Computed values

At the r2SCAN+rVV10 level, a freestanding sheet of HfSnS₂Se₂ (P2/m) (3 monolayers) (remark: doubtful) shows a D(E) averaged from about 0.2 eV below to about 0.2 eV above E_F of 0.072 states/eV per atom.